Simulation summary

Within AM05, BaTiO3 in I4/m (-1% biaxial strain in the (001) plane) (remark: doubtful) is found to have an electron effective mass of 2.23 electron masses. When unstrained BaTiO3 (P4mm) is measured, the electron mass is 6.5 m_e.